The 121Sb Mössbauer spectrum of cubic ordered In0.25Ga0.75Sb in No. 215 was studied in r2SCAN+rVV10, where its Sb Mössbauer isomer shift with respect to InSb equals 0.63 mm/s, its antimony nuclear quadrupole coupling e²Qq equals 1.85 mm/s, its principal EFG component Vzz at the Sb site equals -4.22 ×10²¹ V/m² and its η of the EFG at Sb equals 0.00.